elementary step MoI4* → MoI3* + I* on tetragonal MoSi2(112) (Si termination) with N(CH3)2 pre-adsorbed at 4.0 per nm², simulation cell of 1.24 nm² in the surface plane by r²SCAN+rVV10//rev-vdW-DF2 (remark: the same calculation in rev-vdW-DF2 missed its lab check on clean surfaces' barriers; it may split as it lands; the saddle has no imaginary mode on a rigid slab; the layer rearranges into a higher form than its reference, and a lower one may exist) -> reaction barrier measured from the adsorbed reactant 0.59 eV
amorphous indium-zinc oxide (2:1 In:Zn), O atom (bonded to 2 In and 2 Zn; 3.93 Å from the defect) at an O vacancy holding one H (charge +1; as H on metal; the missing O was bonded to 3 In and 1 Zn; nearest metals In at 2.1 Å, Zn at 2.4 Å, In at 2.6 Å, In at 2.7 Å and In at 3.0 Å) by LAK on r²SCAN geometries (remark: such values missed their lab check; a learned potential made the glass; includes a lasting rearrangement of the glass) -> C_Q(¹⁷O) -3.76 MHz
Mo3Si (Pm-3n), dissolved Ti, rich limits set by the pure elements or spontaneous vacancies, ignoring other compounds by DFT-r2SCAN (remark: not checked against measurements) -> equilibrium activation energy for diffusion by the interstitial mechanism, relative to its most stable site (Mo-rich limit) 8.58 eV, equilibrium activation energy for diffusion by the interstitial mechanism, relative to its most stable site (Si-rich limit) 9.02 eV
β-Si3N4(0001) with 6.0 NH2/nm² and 6.0 NH/nm², band of the wag of CH2 bonded to two C (mixed with the bend of CH bonded to two C and Ru; the higher in wavenumber of 2 such; one mode per cell) at the reacting site after the step Ru(chd)(CO)3 → Ru(chd)(CO)2* + CO (chd = 1,3-cyclohexadiene), lateral cell size 1.5 nm² by r²SCAN+rVV10 (remark: such values missed their lab check in r2SCAN+rVV10; the product may have lower forms) -> harmonic vibrational frequency 1323 1/cm, harmonic band position after H → D exchange 1040 1/cm
hexagonal TaN (P-62m, No. 189), interstitial vanadium diffusion by PBEsol on r²SCAN geometries (remark: not checked against measurements; may not be converged with the cell's size) -> highest saddle-point energy along the V diffusion path relative to bulk V 8.88 eV
amorphous indium-zinc oxide (1:5 In:Zn), O atom (bonded to 2 In and 1 Zn; 3.94 Å from the defect) at interstitial H (charge -1; as a hydroxyl; nearest metals Zn at 2.4 Å, Zn at 2.4 Å, In at 2.6 Å, Zn at 2.7 Å and In at 2.9 Å) by HSE06 on r²SCAN geometries (remark: such values missed their lab check; a learned potential made the glass; it may ionize in a larger cell; metals trap two of the electrons, and in HSE06 such forms are almost never as stable as charge +1) -> C_Q(¹⁷O) 4.89 MHz
Cd-doped SiGe (F-43m, 7.3×10²⁰ cm⁻³, 3.12% of Si sites substituted), chemically ordered alloy, periodic neutral impurities, r2SCAN lattice of the undoped host, spin-orbit coupling neglected by TASK on r²SCAN geometries (remark: not checked against measurements; its carriers are neither clearly free nor bound) -> energy shift of the lowest minority-spin split CBM level relative to the undoped host 0.065 eV, spectral weight of the lowest minority-spin CBM-derived level 87 %, doping-induced shift of the second-lowest level of the split conduction band edge (minority spin) 0.212 eV, minority-spin spectral weight carried by the second-lowest level arising from the splitting of the conduction band minimum (CBM) 9 %
polar orthorhombic HfO2 (Pca2_1, No. 29), nitrogen-on-oxygen substitution next to an aluminum-on-hafnium substitution (NO–AlHf), charge +3, spin 1/2, on the O site with 3 Hf at a mean 2.10 Å, about C1 symmetry, nucleus: O with 1 N at 1.32 Å and 2 Hf at 2.16 to 2.52 Å, 1.32 Å from the atom with the most spin by DFT-HSE06 (remark: the electron may be partly the host's own) -> ¹⁷O HFC principal value A_ii (lowest in magnitude) 16.4 MHz, ¹⁷O principal hyperfine coupling constant (middle by magnitude) 18.6 MHz, ¹⁷O HFC principal value A_ii (greatest in magnitude) -106 MHz, core correction A_1c to the ¹⁷O Fermi-contact hyperfine coupling 32.7 MHz
DB_N (Si–N–Si site) in the vicinity of the SiO2-on-Si3N4 interface, 4.9 Å into the amorphous Si3N4 from interface 1, total charge +1, reaction: N-H → bare N + H on a nearby anion by DFT-HSE06 (remark: one path at one site in one model; may include a change elsewhere in the stack; the products have a lower arrangement; not checked against measurements) -> energy of the final state relative to the neutral passivated site alone and a hole at the valence edge of amorphous Si3N4 1.36 eV
amorphous In-Zn oxide (In:Zn = 1:2), 48 Zn atoms, defect-free, quenched sample 6 by HSE06 on r²SCAN geometries (remark: such values missed their lab check; a learned potential made the glass) -> mean abs(C_Q) of Zn-67 over all sites 19.9 MHz, mean absolute value of C_Q (e²qQ/h) for ⁶⁷Zn in the 42 ZnO4 polyhedra 20.5 MHz, mean absolute value of C_Q (e²qQ/h) for ⁶⁷Zn in the 6 ZnO5 polyhedra 15.4 MHz
trigonal Al3Ni2 (P-3m1, No. 164), scandium diffusion by exchange with a vacancy, Sc substituting for Ni together with an Ni vacancy as the initial state, whose lowest-energy solute-vacancy complex places Sc on an Al site by DFT-r2SCAN -> magnetic moment of Sc at the transition state 0 Bohr magnetons, defect relaxation volume in the saddle-point configuration 17.1 Å³, shortest Sc-Ni interatomic distance at the saddle point 2.70 Å, shortest Sc-Al interatomic distance at the saddle point 2.85 Å
Si-terminated tetragonal WSi2(112) with 4.8 CH3 per nm² preadsorbed plus adsorbed atomic Cl, simulation cell of 1.24 nm² in the surface plane by r²SCAN+rVV10//rev-vdW-DF2 (remark: the same calculation in rev-vdW-DF2 missed its lab check on clean surfaces) -> surface binding energy of the adsorbate, E_b (negative if bound) -2.81 eV, change in adsorbate binding energy from the clean surface (positive = weakened, negative = strengthened) 1.12 eV